Calculations on MgZnO2 (Cm, no. 8) with PBE yield a shortest distance from Zn to another atom of 2.000 Å.